Simulation summary

At the r²SCAN level, an ordered alloy with N substituting for 1 of 16 Si atoms in elemental silicon in Fd-3m (neutral Si15N cell of symmetry R3m, in shear on (111) along [11-2], other stresses relaxed) (remark: the cell distorts with no load, and only one orientation of that was followed) shows a shear stress (true) at 1.4% applied shear strain of 0.66 GPa, a shear stress (true) at 3.5% applied shear strain of 1.58 GPa, a shear stress (true) at 7% applied shear strain of 2.96 GPa, a shear stress (true) at 10.5% applied shear strain of 4.10 GPa, a shear stress (true) at 12.2% applied shear strain of 4.58 GPa and a shear stress (true) at 14% applied shear strain of 4.99 GPa. At the r²SCAN with a full core hole level, an O atom (neighbours Ga at 1.85 Å (which has 4 O), Ga at 1.88 Å (4 O), Ga at 1.89 Å (5 O); 3.83 Å from the defect) at an O vacancy (charge +2; the missing O was bonded to 1 In and 2 Ga; nearest metals Ga at 2.1 Å, In at 2.1 Å, Ga at 2.6 Å, Ga at 3.0 Å and In at 3.5 Å) in a-In–Ga–Zn–O with cation ratio In:Ga:Zn = 1:4:1 (1 eV broadening, energy scale calibrated to ZnO's measured peak) (remark: not checked against measurements; a learned potential made the glass) shows an O K-edge absorption cross section at the 1st of 3 peaks of 1.24 Mb, a σ_abs at O K-edge peak 2 of 3 of 0.97 Mb and a photoabsorption cross-section σ at the 3rd of 3 O K-edge peaks of 0.56 Mb. According to RPBE-D3//r²SCAN+rVV10, acetic acid adsorbed on fluorinated bixbyite Y2O3(111), with 9.3 F per nm² (coverage 0.52 per nm², intact) (remark: not checked against measurements; one of several forms of this termination; at best metastable, as a reacted form is lower in r2SCAN+rVV10) has an adsorption energy (negative if bound) of -0.88 eV. According to ωB97M-V//ωB97X-D3(BJ), ligand-anion loss from Pd(NH2)(acac) by dissociative electron attachment in the gas phase, forming acac⁻ and neutral Pd(NH2) (acac: acetylacetonato) (remark: not checked against measurements) has a thermochemical threshold Eth(0 K) of 0.05 eV. According to GGA-PBEsol, B diffusion along the Σ7 (321)[-111] symmetric tilt grain boundary in bcc Mo (remark: the same calculation in r2SCAN missed its lab check) has a ΔE_seg (reference: most stable solute site in bulk Mo, negative = segregation favored) of -2.86 eV. According to r²SCAN ΔSCF on r²SCAN+rVV10 geometries, an Al atom (in C4H10AlO; bonded to O and C, and to 2 O of the surface) of the adsorbed product of the step O-H* + AlMe2(OiPr) → O-AlMe(OiPr)* + CH4 on Ge(100)-(2×1):H,OH with one of each on every dimer and all OH along the same edge of the row (coverage 0.78 per nm²) (remark: its lab check passed, but had no case like this; its calibration, in a metal, may not carry over; the product may have lower forms) has an Al 2p3/2 core ionization energy (relative to the vacuum level of the surface with no adsorbate, calibrated using one experimental peak) of 77.83 eV. According to ωB97M-V//r²SCAN+rVV10, the reaction Ga(HCOO)* + 2 F* → Ga vacancy + GaF2(HCOO)(g) at a top Ga atom (originally bonded to 6 F) on GaF3(01-12) surface at a six-coordinate site (2.01 nm² cell) (remark: not checked against measurements; a state may be metastable) has an etch product desorption energy of 5.09 eV. At the rev-vdW-DF2 level, CH3CH(CH3)OH adsorbed on the Ru(0001) surface precovered with 5.9 × 10^14 Cl atoms/cm² (1.02 nm² cell) (remark: this method missed its lab check on clean surfaces) shows an adsorption energy E_ads (negative = bound) of -0.97 eV and a change in adsorbate binding energy from the clean surface (positive = weakened, negative = strengthened) of -0.06 eV. At the r²SCAN level, the bcc W(110) / Mo-terminated A15 Mo3Si(001) junction (listed from the bottom up, matched at 20:6 surface cells, strained by up to 1.7%, each crystal's close-packed rows turned from the last one's by 10°) (remark: an idealized interface; a layer is distorted or partly rebuilt; a lower structure may exist) shows a shortest W-Si distance between the lower W and the upper Mo3Si of 2.52 Å and a shortest W-Mo distance between the lower W and the upper Mo3Si of 2.55 Å. At the r²SCAN level, cadmium(II) telluride in F-43m (in uniaxial strain normal to (100), lateral lattice held) (remark: past the first instability in r2SCAN) shows a deformation energy ΔE at 27% strain in tension of 327.9 meV/atom, a deformation energy ΔE at 30% strain in tension of 393.4 meV/atom, a deformation energy ΔE at 33% strain in tension of 462.4 meV/atom, a deformation energy ΔE at 36% strain in tension of 534.1 meV/atom, a deformation energy ΔE at 39% strain in tension of 608.2 meV/atom and a deformation energy ΔE at 42% strain in tension of 683.9 meV/atom. At the HSE level, Rh on Sb's site in stibnite Sb2S3 in Pnma (on the 4c site with 5 S neighbours at a mean 2.70 Å) (remark: this charge state isn't settled) shows a Rh–S nearest-neighbour bond length for charge +2 of 2.23 Å, a Rh off-site displacement, q = +2 of 0.45 Å, a Rh–S nearest-neighbour bond length for charge 0 of 2.23 Å, a Rh off-site displacement, q = 0 of 0.34 Å, a Rh–S nearest-neighbour bond length for charge -4 of 2.32 Å and a Rh off-site displacement, q = -4 of 0.43 Å. According to HSE, V_Al near the interface of coherently strained Al0.25Ga0.75N on GaN(0001) (6.1 Å into the Al0.25Ga0.75N from interface 2, the N face, (000-1), of GaN against Al0.25Ga0.75N, at a site bonded to 4 N) (remark: one site in one model; a metastable level; a broken-symmetry spin state; this method missed its lab check) has an ET,vert(+1→0) − EV(GaN) of 1.00 eV, a lattice relaxation energy following the vertical +1 → 0 transition of 0.36 eV, an ET,vert(0→+1) − EV(GaN) of 0.29 eV, a lattice relaxation energy following the vertical 0 → +1 transition of 0.35 eV and a 1D configuration coordinate offset ΔQ, charge states +1/0 of 1.5 amu^½ Å. According to binary-encounter-Bethe (BEB) theory on G0W0 levels//ωB97X-D3(BJ), gaseous AlMe2(dmp) (name: (3-dimethylaminopropyl)dimethylaluminium) (remark: not checked against measurements) has an electron-impact TICS at 70 eV of 27.1 Å², an electron-impact TICS at 100 eV of 26.0 Å², an electron-impact TICS at 200 eV of 20.2 Å², an electron-impact TICS at 500 eV of 11.6 Å² and an electron-impact TICS at 1000 eV of 7.01 Å². According to RPBE, Ru occupying Co sites at the coincidence-lattice interface of B20-structured CoSi(001) against Ti-terminated TiN(111) (one solute atom per 1.15 nm², matched at 6:15 surface cells, rotated by 0°, TiN strained by 1.5% and -2.4%) (remark: the same calculation in r2SCAN missed its lab check; an idealized interface, with no sites tried inside the TiN; the interface was relaxed in a higher electronic state; the conductor would break within itself first) has a Rice-Wang change in work of separation per solute atom, solute on the TiN fracture surface (negative if embrittling) of 1.90 eV. According to RPBE//rev-vdW-DF2, the decomposition of SiH3Cl* into SiH3* and Cl* over Si-terminated C54 TiSi2(111) with CH3CH(CH3)O preadsorbed at 4.4 × 10¹⁴ cm⁻² (1.36 nm² cell) (remark: the surface itself rearranges; the layer rearranges into a lower form than its reference; an adsorbed state may be short-lived; the layer has a lower arrangement that the search missed; the saddle has no imaginary mode on a rigid slab; counts from the reactant's rearranged layer; the top may be too high, as its layer is in a higher form than the reactant's; the search may have missed a lower arrangement of the layer; further bonds break past the saddle) has an activation energy (Ea) relative to the adsorbed reactant state of 1.58 eV. At the HSE level, the F_O-Li_Ga associate in monoclinic gallium sesquioxide (charge 0, spin 1/2, on the Ga site with 4 O at a mean 1.84 Å and the O site with 3 Ga at a mean 1.91 Å, about C1 symmetry, nucleus: F with 1 Li at 1.93 Å and 2 Ga at 2.02 to 2.03 Å, part of the defect, 3.01 Å from the atom with the most spin) (remark: in a test radical the isotropic part was over 25% off the all-electron value) shows a smallest-magnitude ¹⁹F HFC tensor principal component of -5.69 MHz, a ¹⁹F hyperfine A-tensor eigenvalue with the second-largest absolute value of -5.88 MHz, a principal fluorine-19 hyperfine coupling of greatest magnitude of 8.18 MHz and a core-polarization contribution to the isotropic ¹⁹F hyperfine constant of -1.58 MHz.